Computed values

| compound | case | theory | remark | result |
|---|---|---|---|---|
| amorphous InGaZnO4 cooled from the melt at 3 K/ps | O atom (neighbours Zn at 1.86 Å (which has 4 O), Ga at 1.88 Å (4 O), Ga at 2.00 Å (5 O); 3.58 Å from the defect) at an O vacancy with one H 2.3 Å away (charge -1; as H on metal; the missing O was bonded to 2 In and 1 Ga; the metals nearest to the vacant site are Ga at 1.4 Å, In at 1.8 Å, In at 2.2 Å, Ga at 3.3 Å and Zn at 3.5 Å) | r2SCAN meta-GGA | such values missed their lab check; a learned potential made the glass; metals trap two of the electrons, and in HSE06 such forms are almost never as stable as charge +1 | ¹⁷O quadrupolar coupling constant C_Q 3.15 MHz; electric field gradient asymmetry parameter 0.28 |
| amorphous Ga-Zn-O with Ga:Zn = 1:2 | O atom (bonded to 4 Zn; 3.83 Å from the defect) at interstitial H (charge -1; as H on metal; nearest metals Zn at 1.6 Å, Zn at 1.6 Å, Ga at 3.0 Å, Zn at 3.5 Å and Zn at 3.6 Å) | r2SCAN meta-GGA | such values missed their lab check; a learned potential made the glass; usually not the lowest form at this charge; includes a lasting rearrangement of the glass | ¹⁷O quadrupolar coupling constant C_Q 1.05 MHz; electric field gradient asymmetry parameter 0.88 |
| amorphous Ga-Zn-O with Ga:Zn = 1:5 | O atom (bonded to 1 Ga and 3 Zn; 3.12 Å from the defect) at an O vacancy holding one H (charge +1; as H on metal; the missing O was bonded to 1 Ga and 3 Zn; nearest metals Zn at 1.7 Å, Zn at 2.1 Å, Zn at 2.2 Å, Ga at 3.0 Å and Zn at 3.4 Å) | HSE06 on r²SCAN geometries | such values missed their lab check; a learned potential made the glass; the sign means little, as η is near 1 | ¹⁷O quadrupolar coupling constant C_Q -0.88 MHz |
| amorphous In-Ga oxide (In:Ga = 1:2) | O atom (bonded to 3 Ga; 3.94 Å from the defect) at an O vacancy (charge 0; the missing O was bonded to 1 In and 2 Ga; nearest metals Ga at 1.7 Å, In at 1.8 Å, Ga at 2.4 Å, Ga at 3.4 Å and Ga at 3.4 Å) | HSE06 on r²SCAN geometries | such values missed their lab check; a learned potential made the glass; it may ionize in a larger cell | ¹⁷O quadrupolar coupling constant C_Q 6.39 MHz |
| amorphous In-Zn-O with In:Zn = 1:2 | O atom (of a hydroxyl; neighbours Zn at 1.92 Å (which has 4 O), In at 2.14 Å (4 O); H at 0.984 Å; 0.98 Å from the defect) at interstitial H (charge -1; as a hydroxyl; nearest metals Zn at 2.4 Å, Zn at 2.4 Å, In at 2.6 Å, In at 2.7 Å and Zn at 2.7 Å) | r2SCAN meta-GGA | such values missed their lab check; a learned potential made the glass; it may ionize in a larger cell; metals trap two of the electrons, and in HSE06 such forms are almost never as stable as charge +1; includes a lasting rearrangement of the glass; the sign means little, as η is near 1 | ¹⁷O quadrupolar coupling constant C_Q -5.27 MHz; electric field gradient asymmetry parameter 0.87 |
| a-InGaZnO (In:Ga:Zn = 3:1:2) | O atom (of a hydroxyl; neighbours Zn at 2.11 Å (which has 4 O), In at 2.17 Å (5 O), In at 2.34 Å (6 O); H at 0.980 Å; 0.98 Å from the defect) at interstitial H (charge +1; as a hydroxyl; nearest metals Zn at 2.4 Å, In at 2.5 Å, Zn at 2.7 Å, In at 2.8 Å and Ga at 2.8 Å) | LAK on r²SCAN geometries | such values missed their lab check; a learned potential made the glass | ¹⁷O quadrupolar coupling constant C_Q -5.91 MHz; electric field gradient asymmetry parameter 0.60 |
| amorphous In-Ga-O with In:Ga = 1:1 | O atom (bonded to 3 In; 3.09 Å from the defect) at an O vacancy (charge 0; the missing O was bonded to 3 In and 1 Ga; nearest metals Ga at 1.6 Å, In at 2.1 Å, In at 2.3 Å, In at 2.6 Å and In at 3.2 Å) | HSE06 on r²SCAN geometries | such values missed their lab check; a learned potential made the glass | ¹⁷O quadrupolar coupling constant C_Q 6.38 MHz |
| amorphous Ga-Zn-O with Ga:Zn = 1:1 | O atom (bonded to 2 Ga and 1 Zn at 1.83 to 1.95 Å) (the lower in coupling of 2 such), defect-free, quenched sample 3 | LAK on r²SCAN geometries | such values missed their lab check; a learned potential made the glass | ¹⁷O quadrupolar coupling constant C_Q 3.69 MHz |
| amorphous In-Zn oxide (In:Zn = 1:1) | O atom (bonded to 3 In and 1 Zn; 2.94 Å from the defect) at an O vacancy holding one H (charge +1; as H on metal; the missing O was bonded to 2 In and 2 Zn; nearest metals Zn at 1.9 Å, In at 2.1 Å, In at 2.2 Å, Zn at 2.3 Å and Zn at 3.0 Å) | LAK on r²SCAN geometries | such values missed their lab check; a learned potential made the glass | ¹⁷O quadrupolar coupling constant C_Q -3.39 MHz |
| a-InGaZnO (In:Ga:Zn = 1:2:1) | O atom (bonded to 2 In, 1 Ga and 1 Zn; 2.91 Å from the defect) at an O vacancy holding one H (charge -1; as H on metal; the missing O was bonded to 1 In and 2 Zn; nearest metals Zn at 1.7 Å, Zn at 1.9 Å, In at 2.3 Å, Ga at 3.3 Å and Ga at 3.7 Å) | HSE06 on r²SCAN geometries | such values missed their lab check; a learned potential made the glass; metals trap two of the electrons, and in HSE06 such forms are almost never as stable as charge +1 | ¹⁷O quadrupolar coupling constant C_Q 1.91 MHz |
| amorphous In-Ga oxide (In:Ga = 2:1) | O atom (bonded to 3 In and 1 Ga; to 2 In and 1 Ga without the defect; 2.71 Å from the defect) at an O vacancy with one H 2.6 Å away (charge -1; as H on metal; the missing O was bonded to 3 In and 1 Ga; the metals nearest to the vacant site are In at 1.7 Å, Ga at 2.2 Å, In at 2.2 Å, Ga at 2.5 Å and Ga at 3.5 Å) | LAK on r²SCAN geometries | such values missed their lab check; a learned potential made the glass; metals trap two of the electrons, and in HSE06 such forms are almost never as stable as charge +1; the sign means little, as η is near 1 | ¹⁷O quadrupolar coupling constant C_Q -1.90 MHz |
| amorphous Ga2O3 | O atom (of a hydroxyl; neighbours Ga at 1.88 Å (which has 4 O), Ga at 1.96 Å (5 O); H at 0.982 Å; 0.98 Å from the defect) at interstitial H (charge +1; as a hydroxyl; nearest metals Ga at 2.5 Å, Ga at 2.5 Å, Ga at 2.7 Å, Ga at 2.9 Å and Ga at 3.1 Å) | HSE06 on r²SCAN geometries | such values missed their lab check; a learned potential made the glass | ¹⁷O quadrupolar coupling constant C_Q 8.21 MHz; electric field gradient asymmetry parameter 0.38 |
| a-InGaZnO (In:Ga:Zn = 3:2:1) | O atom (bonded to 2 In and 1 Ga; 3.18 Å from the defect) at an O vacancy (charge 0; the missing O was bonded to 1 In, 1 Ga and 1 Zn; nearest metals Zn at 2.1 Å, In at 2.3 Å, Ga at 2.5 Å, Ga at 2.6 Å and Zn at 3.2 Å) | LAK on r²SCAN geometries | such values missed their lab check; a learned potential made the glass | ¹⁷O quadrupolar coupling constant C_Q -4.01 MHz |
| a-InGaZnO (In:Ga:Zn = 1:1:2) | O atom (bonded to 1 In, 1 Ga and 1 Zn; 3.65 Å from the defect) at an O vacancy (charge +2; the missing O was bonded to 2 In and 1 Ga; nearest metals In at 2.3 Å, In at 2.3 Å, Ga at 3.2 Å, Ga at 3.3 Å and Ga at 3.3 Å) | HSE06 on r²SCAN geometries | such values missed their lab check; a learned potential made the glass; includes a lasting rearrangement of the glass | ¹⁷O quadrupolar coupling constant C_Q 4.04 MHz |
| amorphous Ga-Zn oxide (Ga:Zn = 2:1) | O atom (bonded to 2 Ga and 2 Zn at 1.87 to 2.37 Å), defect-free, quenched sample 8 | r²SCAN with semicore states | such values missed their lab check; a learned potential made the glass | ¹⁷O quadrupolar coupling constant C_Q 4.04 MHz |
| amorphous In-Zn-O with In:Zn = 2:1 | O atom (bonded to 3 In; 3.96 Å from the defect) at an O vacancy with one H 4.4 Å away (charge -1; as H on metal; the missing O was bonded to 2 In and 2 Zn; the metals nearest to the vacant site are In at 1.8 Å, In at 2.0 Å, Zn at 2.2 Å, Zn at 3.2 Å and In at 3.5 Å) | LAK on r²SCAN geometries | such values missed their lab check; a learned potential made the glass; the structure isn't a minimum in HSE06; it may ionize in a larger cell; metals trap two of the electrons, and in HSE06 such forms are almost never as stable as charge +1 | ¹⁷O quadrupolar coupling constant C_Q 3.79 MHz |